{"formula": "nickel selenite", "sg": "Pnma", "xc": "r2SCAN+U and HSE06", "highest polar longitudinal frequency [cm-1]": 796}
{"formula": "Ca2BiInO6", "sg": "P21/c", "xc": "r2SCAN", "highest polar longitudinal frequency [cm-1]": 654}
{"formula": "Mn3O2F4", "sg": "P42/mnm", "xc": "r2SCAN+U and HSE06", "highest polar longitudinal frequency [cm-1]": 711}
{"formula": "Zn2MnTa2O8", "sg": "C2/c", "xc": "r2SCAN+U and HSE06", "highest polar longitudinal frequency [cm-1]": 847}
{"formula": "RhPO4", "sg": "Imma", "xc": "r2SCAN", "highest polar longitudinal frequency [cm-1]": 1259}
{"formula": "BaIrF6", "sg": "R-3", "xc": "r2SCAN and HSE06", "highest polar longitudinal frequency [cm-1]": 615}
{"formula": "Ta2FePdSn2", "sg": "I-42d", "xc": "r2SCAN", "highest polar longitudinal frequency [cm-1]": 314}
{"formula": "Ag2InGaTe2Se2", "sg": "C2", "xc": "r2SCAN and r2SCAN+rVV10", "highest polar longitudinal frequency [cm-1]": 241}
{"formula": "In3AsSe6", "sg": "P-1", "xc": "r2SCAN and r2SCAN+rVV10", "highest polar longitudinal frequency [cm-1]": 256}
{"formula": "calcium arsenide", "sg": "P-3m1", "xc": "r2SCAN and r2SCAN+rVV10", "highest polar longitudinal frequency [cm-1]": 267}
{"formula": "K3AuO", "sg": "Pm-3m", "xc": "r2SCAN and r2SCAN+rVV10", "highest polar longitudinal frequency [cm-1]": 317}
{"formula": "Cs4Cu3F10", "sg": "C2", "xc": "r2SCAN and HSE06", "highest polar longitudinal frequency [cm-1]": 519}
{"formula": "BaMo(PO4)2", "sg": "P-1", "xc": "r2SCAN+U and HSE06", "highest polar longitudinal frequency [cm-1]": 1181}
{"formula": "Sr2ScInS5", "sg": "Cmc21", "xc": "r2SCAN", "highest polar longitudinal frequency [cm-1]": 378}
{"formula": "lithium metagermanate", "sg": "Cmc21", "xc": "r2SCAN", "highest polar longitudinal frequency [cm-1]": 903}
{"formula": "NiPd3S4", "sg": "P42/m", "xc": "r2SCAN", "highest polar longitudinal frequency [cm-1]": 390}
{"formula": "MgRuF6", "sg": "R-3", "xc": "r2SCAN and HSE06", "highest polar longitudinal frequency [cm-1]": 701}
{"formula": "Tutton salt Tl2Mn(SO4)2·6H2O", "xc": "r2SCAN+U+rVV10 and HSE06", "highest polar longitudinal frequency [cm-1]": 3508}
{"formula": "ZnAl2VO6", "sg": "C2/c", "xc": "r2SCAN+U and HSE06", "highest polar longitudinal frequency [cm-1]": 980}
{"formula": "Ba2P7Br", "sg": "P21/m", "xc": "r2SCAN and r2SCAN+rVV10", "highest polar longitudinal frequency [cm-1]": 481}
{"formula": "Eu2Si5N8", "sg": "Pmn21", "xc": "r2SCAN and HSE06", "remark": "has imaginary modes", "highest polar longitudinal frequency [cm-1]": 1165}
{"formula": "Ca4Mn2O7", "sg": "Cmce", "xc": "r2SCAN+U and HSE06", "highest polar longitudinal frequency [cm-1]": 812}
{"formula": "MgZnNiF6", "sg": "P-31c", "xc": "r2SCAN+U and HSE06", "highest polar longitudinal frequency [cm-1]": 569}
{"formula": "svyatoslavite (CAS2)", "xc": "r2SCAN", "highest polar longitudinal frequency [cm-1]": 1162}
{"formula": "Na2Mn(SO4)2", "sg": "C2/c", "xc": "r2SCAN+U and HSE06", "highest polar longitudinal frequency [cm-1]": 1221}
{"formula": "As2Te2Se", "sg": "R-3m", "xc": "r2SCAN and r2SCAN+rVV10", "highest polar longitudinal frequency [cm-1]": 209}
{"formula": "neodymium diselenide", "sg": "P21/c", "xc": "r2SCAN and r2SCAN+rVV10", "highest polar longitudinal frequency [cm-1]": 204}
{"formula": "Cr2F7", "sg": "Imma", "xc": "r2SCAN+U and HSE06", "highest polar longitudinal frequency [cm-1]": 815}
{"formula": "Sc2WO6", "sg": "P321", "xc": "r2SCAN", "highest polar longitudinal frequency [cm-1]": 831}
{"formula": "AgCdInS3", "sg": "Cm", "xc": "r2SCAN and r2SCAN+rVV10", "highest polar longitudinal frequency [cm-1]": 356}
{"formula": "CsIO3", "sg": "R3m", "xc": "r2SCAN", "highest polar longitudinal frequency [cm-1]": 806}
{"formula": "CdI2-type hafnium diselenide", "xc": "r2SCAN and r2SCAN+rVV10", "highest polar longitudinal frequency [cm-1]": 231}